Task: estimate the optB88-vdW result for ordered W₀.₇₅Mo₀.₂₅Si₂ (space group No. 12) (pressure: 2 GPa).
Answer: V/N 14 A^3/atom